At the r2SCAN+rVV10 level, monoclinic AsGe2Se3Y6 [C2/m, no. 12] shows a permittivity at 633 nm (ε1) of 5.8 and a permittivity at 633 nm (ε2) of 9.1.